First-principles data

bare molybdenum(110), MoCl5 adsorbed on a full inhibitor layer of butyltrihydroxysilane (bound by Si(nBu)(OH)3 → SiC4H11O3* + ½ H2; 5.2 per nm²), 1.54 nm² supercell, gas pressure 10 Pa / transition-state theory on r2SCAN+rVV10 (remark: not checked against measurements; each molecule is taken to wait as the bound ion; the adsorbed precursor is ionized, so this holds only at about one per cell; the reference layer relaxed to a lower form; with estimated vibrations) / log10 of the equilibrium fractional coverage by the intact molecule, ignoring reactions (400 °C) -1.0
bare Cu(110), reaction [C4H9S]* + HfCl4 → Cl* + [C4H9S]HfCl3 at a full inhibitor layer of butanethiol (bound by BuSH → C4H9S* + ½ H2; 5.6 per nm²), 1.08 nm² cell, gas at 10 Pa / transition-state theory on r2SCAN+rVV10 (remark: not checked against measurements; from a constrained structure, not a true saddle; the top may be a constrained point on the way into the layer; with estimated vibrations) / Arrhenius activation energy of the reaction from the adsorbed state (250 °C) 1.46 eV / log10 of the prefactor of the reaction from the adsorbed state in s⁻¹ (250 °C) 12.1 / log10 of the rate constant of the reaction from the adsorbed state in s⁻¹ (250 °C) -2.0 / log10 of the reaction probability per collision (250 °C) -16.4
bare ruthenium(0001), reaction [C8H18O3P]* + Ru(tmm)(CO)3 → [C8H18O3P]Ru(tmm)(CO)2* + CO (Ru(tmm)(CO)3 = tricarbonyl(trimethylenemethane)ruthenium) at a full inhibitor layer of octylphosphonic acid (bound by OctPO3H2 → PC8H18O3* + ½ H2; 5.7 per nm²), less one molecule per cell,, 1.57 nm² supercell, gas pressure 10 Pa / transition-state theory on optB88-vdW//r2SCAN+rVV10 (remark: not checked against measurements; from a constrained structure, not a true saddle; the reference layer relaxed to a lower form; with estimated vibrations) / log10 of the rate constant of the reaction from the adsorbed state in s⁻¹ (250 °C) -32.7
amorphous Al2O3 with 7.2 F per nm², reaction F* + Hf(NEtMe)4 → NEtMe* + HfF(NEtMe)3 (Hf(NEtMe)4 = tetrakis(ethylmethylamido)hafnium), 2.22 nm² cell, gas at 10 Pa / transition-state theory on r2SCAN+rVV10 (remark: this method missed its lab check on sticking probabilities; a lower path may exist; includes a rearrangement of the surface; one patch of a glass that a learned potential made; the saddle may be that of another motion; the slab has a lower form; with estimated vibrations) / log10 of the prefactor of the reaction from the adsorbed state in s⁻¹ (250 °C) 12.7 / log10 of the rate constant of the reaction from the adsorbed state in s⁻¹ (250 °C) -13.5
disordered RuO₂ adlayer on Ru(0001) with surface OH coverage of 3.8 per nm² (model of native RuOx on Ru), reaction O-H* + Hf(NEtMe)4 → O-Hf(NEtMe)3* + HNEtMe (Hf(NEtMe)4 = tetrakis(ethylmethylamido)hafnium), 1.57 nm² supercell, gas pressure 10 Pa / transition-state theory on r2SCAN+rVV10 (remark: this method missed its lab check on sticking probabilities; a by-product's leaving isn't counted; a lower path may exist; a lower, reacted state exists; a structure isn't fully relaxed; assumes that the by-product leaves before the product settles; includes a change of the surface's moments; includes a rearrangement of the surface; its electronic state is in doubt; one patch of a glass that a learned potential made; the product can fall back, so it assumes a further step that takes 1 s; with estimated vibrations) / log10 of the net rate per site in s⁻¹, ignoring competing reactions (150 °C) 2.5 / log10 of the net rate per site in s⁻¹, ignoring competing reactions (250 °C) 2.5 / log10 of the net rate per site in s⁻¹, ignoring competing reactions (350 °C) 3.8 / log10 of the net rate per site in s⁻¹, ignoring competing reactions (450 °C) 4.0
(2×1)-O/W(110) with 1/2 ML of O at 3-fold sites, reaction MoCl5 → MoCl4* + Cl* at a full inhibitor layer of aniline (bound by aniline → C6H6N* + ½ H2; 3.5 per nm²), less one molecule per cell,, lateral cell area: 1.70 nm² / r2SCAN+rVV10 (remark: not checked against measurements; an unconfirmed saddle) / transition-state energy (relative to the separated reactants) -2.22 eV / activation barrier (from the adsorbed state) 0.26 eV
Si0.5Ge0.5(100)-(2×1), with one H on each dimer atom, reaction Si-H* + Si3H8 → Si-SiH(SiH3)2* + H2, 1.22 nm² cell, gas at 10 Pa / transition-state theory on rev-vdW-DF2//r2SCAN+rVV10 (remark: this method missed its lab check on sticking probabilities; one random arrangement of the alloy; with estimated vibrations) / log10 of the net rate per site in s⁻¹, ignoring competing reactions (150 °C) -17.8 / log10 of the net rate per site in s⁻¹, ignoring competing reactions (250 °C) -14.3 / log10 of the net rate per site in s⁻¹, ignoring competing reactions (350 °C) -12.0 / log10 of the net rate per site in s⁻¹, ignoring competing reactions (450 °C) -10.3
bare TiN(100) surface, reaction [C11H19O2]* + Ru(tmm)(CO)3 → [C11H19O2]Ru(tmm)(CO)2* + CO (Ru(tmm)(CO)3 = tricarbonyl(trimethylenemethane)ruthenium) at a full inhibitor layer of 2,2,6,6-tetramethyl-3,5-heptanedione (enol) (bound by Hthd → C11H19O2* + ½ H2; 1.7 per nm²), lateral cell area: 1.78 nm² / r2SCAN+rVV10 (remark: not checked against measurements; from a constrained structure, not a true saddle) / transition-state energy (relative to the separated reactants) 3.83 eV / activation barrier (from the adsorbed state) 4.34 eV
a-HfO₂ with an OH site density of 6.7 sites/nm², reaction Hf(NMe2)4 → HfC8H24N4(H)* (in which the surface's O-H bond parts, with what it took from the surface in brackets; Hf(NMe2)4 = tetrakis(dimethylamido)hafnium) at a full inhibitor layer of dichlorodimethylsilane (bound by SiMe2Cl2 + H* → SiC2H6Cl* + HCl; 3.3 per nm²), 1.19 nm² supercell, gas pressure 10 Pa / transition-state theory on r2SCAN+rVV10 (remark: not checked against measurements; one patch of a glass that a learned potential made; the product can fall back, so it assumes a further step that takes 1 s; with estimated vibrations) / log10 of the net rate per site in s⁻¹, ignoring competing reactions (150 °C) -17.8 / log10 of the net rate per site in s⁻¹, ignoring competing reactions (250 °C) -18.4 / log10 of the net rate per site in s⁻¹, ignoring competing reactions (350 °C) -18.8
β-Si3N4(0001) with 6.0 OH and 6.0 NH per nm², carrying the product of Mo(cht)(CO)3 → Mo(cht)(CO)2* + CO, reaction Mo(cht)(CO)2* + H2 → MoH(CO)2(cht·H)*, 1.50 nm² supercell, gas pressure 10 Pa / transition-state theory on r2SCAN+rVV10 (remark: not checked against measurements; an approximate top, which may be no true saddle; the precursor's own reaction is doubtful; the slab has a lower form; with estimated vibrations) / log10 of the prefactor of the reaction from the adsorbed state in s⁻¹ (250 °C) 10.5 / log10 of the rate constant of the reaction from the adsorbed state in s⁻¹ (250 °C) -2.6
a-SiO₂ with an OH site density of 4.1 sites/nm², reaction Co(CO)3(NO) → Co(CO)2(NO)* + CO at a full inhibitor layer of (dimethylamino)trimethylsilane (bound by SiMe3(NMe2) + H* → SiC3H9* + C2H7N; 2.8 per nm²), lateral cell area: 1.45 nm² / r2SCAN+rVV10 (remark: not checked against measurements; one patch of a glass that a learned potential made; the slab has a lower form) / transition-state energy (relative to the separated reactants) 1.24 eV / activation barrier (from the adsorbed state) 1.71 eV / shift of the transition-state energy by the inhibitor (inhibited less uninhibited surface, each at its best site) 0.35 eV / reaction energy (from the separated reactants to the adsorbed products) 1.18 eV / reaction energy (from the separated reactants to the separated products) 1.30 eV
bare c-TaN(100) (distorted), reaction C4H12NSi* → CH3* + C3H9NSi* at a full inhibitor layer of bis(dimethylamino)dimethylsilane (bound by SiMe2(NMe2)2 → SiC4H12N* + C2H6N*; 1.3 per nm²), lateral cell area: 1.54 nm² / optB88-vdW//r2SCAN+rVV10 (remark: r2SCAN+rVV10 missed its lab check on layers' densities and losses; a structure isn't fully relaxed; its electronic state is in doubt; the ideal slab's distortion is peculiar to this cell; the products may lie far above their lowest places) / reaction energy (to the adsorbed products) 0.48 eV
H-terminated 4H-SiC(0001) (one H per surface Si atom), reaction Si-H* + Ru(PhEt)(Et-chd) → Si-Ru(PhEt)(Et-chd·H)* (Ru(PhEt)(Et-chd) = (1-ethyl-1,4-cyclohexadiene)(ethylbenzene)ruthenium), 0.98 nm² supercell, gas pressure 10 Pa / transition-state theory on rev-vdW-DF2//r2SCAN+rVV10 (remark: this method missed its lab check on sticking probabilities; a lower path may exist; crowded by its periodic images; its electronic state is in doubt; on the hexagonally stacked one of this polytype's two terraces; the path was followed in a higher electronic state; the product can fall back, so it assumes a further step that takes 1 s; the saddle may be that of another motion; with estimated vibrations) / log10 of the net rate per site in s⁻¹, ignoring competing reactions (150 °C) -28.8 / log10 of the net rate per site in s⁻¹, ignoring competing reactions (250 °C) -23.4 / log10 of the net rate per site in s⁻¹, ignoring competing reactions (350 °C) -19.6 / log10 of the net rate per site in s⁻¹, ignoring competing reactions (450 °C) -17.7
amorphous MoO3 with 4.1 OH per nm² (a model of molybdenum's native oxide), carrying the product of Ru(PhEt)(Et-chd) → Ru(PhEt)* + Et-chd, reaction Ru(PhEt)* + H2 → RuH(PhEt·H)*, 1.46 nm² cell / HSE06-D3(BJ)//r2SCAN+rVV10 (remark: not checked against measurements; a lower path may exist; an approximate top, which may be no true saddle; one patch of a glass that a learned potential made; the precursor's own reaction is doubtful) / transition-state energy (relative to the separated reactants) 0.72 eV
rutile SnO₂(110) terminated by 4.7 terminal and 4.7 bridging OH groups per nm², reaction O-[C3H9Si]* + Ru(EtCp)2 → O-Ru(EtCp)* + [C3H9Si]EtCp (Ru(EtCp)2 = bis(ethylcyclopentadienyl)ruthenium) at a full inhibitor layer of (dimethylamino)trimethylsilane (bound by SiMe3(NMe2) + H* → SiC3H9* + C2H7N; 2.3 per nm²), 1.29 nm² supercell, gas pressure 10 Pa / transition-state theory on r2SCAN+rVV10 (remark: not checked against measurements; from a constrained structure, not a true saddle; sensitive to the slab's thickness; with estimated vibrations) / log10 of the prefactor of the reaction from the adsorbed state in s⁻¹ (250 °C) 14.4 / log10 of the rate constant of the reaction from the adsorbed state in s⁻¹ (250 °C) -42.0
hydroxylated hexagonal La2O3(0001), with 10.0 OH per nm², MoO2Cl2 adsorbed on a full inhibitor layer of aniline (bound by aniline + OH* → C6H6N* + H2O; 3.3 per nm²), 1.20 nm² cell / r2SCAN+rVV10 (remark: the slab has a lower form; the surface has many forms, and lower ones may exist) / shortest distance from the molecule's O to the surface's H 2.02 Å / height of the precursor's Mo above the undisturbed layer's top heavy atom -0.3 Å / net Bader charge of the adsorbed molecule -0.13 e
wurtzite CoO(0001) with 5.7 bridging OH per nm² (a model of cobalt's native oxide), carrying the product of O-H* + Mo(NMe2)4 → O-Mo(NMe2)3* + HNMe2, reaction Mo(NMe2)3* + H2 → MoH(NMe2)2* + HNMe2, 1.40 nm² supercell, gas pressure 10 Pa / transition-state theory on r2SCAN+rVV10 (remark: not checked against measurements; a higher saddle may lie on the way; its electronic state is in doubt; the precursor's own reaction is doubtful; the reference surface relaxed to a lower form) / log10 of the net rate per site in s⁻¹, ignoring competing reactions (150 °C) -5.0 / log10 of the net rate per site in s⁻¹, ignoring competing reactions (250 °C) -3.5 / log10 of the net rate per site in s⁻¹, ignoring competing reactions (350 °C) -2.5 / log10 of the net rate per site in s⁻¹, ignoring competing reactions (450 °C) -1.8